compound	symmetry	case	method	remark	result
Sr2CrN3	P-1	at 6 GPa	GGA-PBEsol	doubtful	hole eff. mass (directional harmonic avg.) 1.472 m₀
CaZrO3	P3m1	+1% biaxial strain in the (0001) plane	GW (G0W0@PBE)	-	computed min. direct gap 5.406 eV